formula & space group & theory & computed smallest direct gap [eV] \\
\hline
PbCd4Te5 (lead cadmium telluride) & R3m, no. 160 & evGW@r2SCAN & 1.779 \\